potassium tetrabromopalladate (space group P4/mmm) by PBEsol -> electron effective mass 0.74 m_e
ordered Mg0.5Zn0.5GeO3 (space group R3) by PBE -> electron effective mass 0.26 m_e
KMoS2 (space group P-1) by PBEsol -> electron effective mass 0.55 m_e
Sc2O2Se (space group I4/mmm), at 5 GPa by rev-vdW-DF2 -> electron effective mass 3.39 m_e